{"compound": "ferroelectric sodium nitrite", "system": "neutral N monovacancy (VN), 32-atom cell", "method": "r²SCAN", "average outward relaxation of the first-neighbor shell around the defect [Å]": -0.556, "maximum change in position of a host atom [Å]": 0.917}
{"compound": "rhombohedral LaYAl2O6", "space_group": "#155", "system": "neutral Al antisite on the La site (AlLa), 40-atom cell, from the pure elements", "method": "GGA-PBEsol", "defect formation energy [eV]": 4.6}